First-principles data

Within DFT (r2SCAN), La2Rh9B6 in P6/mmm is found to have a B 2p orbital occupancy per atom of 2.3 and an EF-referenced center of mass of the occupied B 2p partial DOS of -4.48 eV.

Within r2SCAN+U+rVV10, VF4 in Pnnm is found to have a V 3d orbital occupancy per atom of 2.7, an occupied V 3d band center relative to the valence band maximum of -4.02 eV, a F 2p orbital occupancy per atom of 5.5 and an occupied F 2p band center relative to the valence band maximum of -4.18 eV.

Within r2SCAN+rVV10, Ba3PN in Pmc2_1 is found to have a Ba 5p orbital occupancy per atom of 6.0, an occupied Ba 5p band center relative to the valence band maximum of -12.99 eV, a P 3p orbital occupancy per atom of 4.8, an occupied P 3p band center relative to the valence band maximum of -1.13 eV, a N 2p orbital occupancy per atom of 4.7 and an occupied N 2p band center relative to the valence band maximum of -0.82 eV.

MnV5O12 in C2 was studied in r2SCAN+U, where its Mn 3d orbital occupancy per atom equals 5.1, its occupied Mn 3d band center relative to the valence band maximum equals -3.71 eV, its V 3d orbital occupancy per atom equals 3.0, its occupied V 3d band center relative to the valence band maximum equals -5.00 eV, its O 2p orbital occupancy per atom equals 4.8 and its occupied O 2p band center relative to the valence band maximum equals -4.96 eV.

Sc2AgAu4Al in R-3m was studied in DFT (r2SCAN), where its Sc 3d orbital occupancy per atom equals 1.9, its EF-referenced center of mass of the occupied Sc 3d partial DOS equals -2.70 eV, its Ag 4d orbital occupancy per atom equals 9.8, its EF-referenced center of mass of the occupied Ag 4d partial DOS equals -4.79 eV, its Au 5d orbital occupancy per atom equals 9.6 and its EF-referenced center of mass of the occupied Au 5d partial DOS equals -5.16 eV.

Within r2SCAN+rVV10, BaAg2S2 in I41/amd is found to have an Ag 4d orbital occupancy per atom of 9.8, an occupied Ag 4d band center relative to the valence band maximum of -3.18 eV, a Ba 5p orbital occupancy per atom of 6.0, an occupied Ba 5p band center relative to the valence band maximum of -11.98 eV, a S 3p orbital occupancy per atom of 5.2 and an occupied S 3p band center relative to the valence band maximum of -1.97 eV.

Within r2SCAN+rVV10, SnSb4Te7 in P2_1/m is found to have a Te 5s orbital occupancy per atom of 1.9, an occupied Te 5s band center relative to the valence band maximum of -11.21 eV, a Te 5p orbital occupancy per atom of 4.3 and an occupied Te 5p band center relative to the valence band maximum of -2.70 eV.

Na2Lu(CO3)2F in C2/c was studied in DFT (r2SCAN), where its O 2p orbital occupancy per atom equals 4.8, its occupied O 2p band center relative to the valence band maximum equals -3.04 eV, its F 2p orbital occupancy per atom equals 5.6 and its occupied F 2p band center relative to the valence band maximum equals -3.75 eV.

Within DFT (r2SCAN), TlTaSi3O9 in P-6c2 is found to have a Tl 6s orbital occupancy per atom of 1.9, an occupied Tl 6s band center relative to the valence band maximum of -1.90 eV, a Tl 6p orbital occupancy per atom of 0.4, an occupied Tl 6p band center relative to the valence band maximum of -2.60 eV, a Ta 5d orbital occupancy per atom of 2.3 and an occupied Ta 5d band center relative to the valence band maximum of -4.06 eV.

CuAuSn6 in C2/m was studied in DFT (r2SCAN), where its Cu 3d orbital occupancy per atom equals 9.7, its EF-referenced center of mass of the occupied Cu 3d partial DOS equals -3.79 eV, its Au 5d orbital occupancy per atom equals 9.5, its EF-referenced center of mass of the occupied Au 5d partial DOS equals -5.37 eV, its Sn 5s orbital occupancy per atom equals 1.6 and its EF-referenced center of mass of the occupied Sn 5s partial DOS equals -6.95 eV.

Within r2SCAN+rVV10, Na3Ce3GeS8 in R-3m is found to have a Ce 5d orbital occupancy per atom of 2.0, a Ce 4f orbital occupancy per atom of 1.0, an EF-referenced center of mass of the occupied Ce 4f partial DOS of -1.14 eV, a Ge 4s orbital occupancy per atom of 1.9, an EF-referenced center of mass of the occupied Ge 4s partial DOS of -6.00 eV and a Ge 4p orbital occupancy per atom of 1.8.

Within DFT (r2SCAN), RbKCdH4 in Cmcm is found to have a H 1s orbital occupancy per atom of 1.6 and an occupied H 1s band center relative to the valence band maximum of -1.39 eV.

C18H13FO2 in P21 was studied in r2SCAN+rVV10, where its C 2p orbital occupancy per atom equals 2.8, its occupied C 2p band center relative to the valence band maximum equals -5.48 eV, its H 1s orbital occupancy per atom equals 0.7, its occupied H 1s band center relative to the valence band maximum equals -6.50 eV, its O 2p orbital occupancy per atom equals 4.6 and its occupied O 2p band center relative to the valence band maximum equals -4.94 eV.

Within DFT (r2SCAN), LaNbAsO in P4/nmm is found to have an As 4s orbital occupancy per atom of 1.6, an EF-referenced center of mass of the occupied As 4s partial DOS of -10.83 eV, an As 4p orbital occupancy per atom of 3.7, an EF-referenced center of mass of the occupied As 4p partial DOS of -2.84 eV, an O 2p orbital occupancy per atom of 4.7 and an EF-referenced center of mass of the occupied O 2p partial DOS of -3.60 eV.

Mn2Ni9Ge in P4/mmm was studied in DFT (r2SCAN), where its Mn 3d orbital occupancy per atom equals 5.7, its EF-referenced center of mass of the occupied Mn 3d partial DOS equals -2.62 eV, its Ni 3d orbital occupancy per atom equals 8.8, its EF-referenced center of mass of the occupied Ni 3d partial DOS equals -2.17 eV, its Ge 4s orbital occupancy per atom equals 1.5 and its EF-referenced center of mass of the occupied Ge 4s partial DOS equals -9.90 eV.

Within r2SCAN+rVV10, Ag3InCl7 in Cm is found to have an Ag 4d orbital occupancy per atom of 9.8, an EF-referenced center of mass of the occupied Ag 4d partial DOS of -2.52 eV, an In 5s orbital occupancy per atom of 0.8, an EF-referenced center of mass of the occupied In 5s partial DOS of -7.28 eV, an In 5p orbital occupancy per atom of 1.4 and a Cl 3p orbital occupancy per atom of 5.5.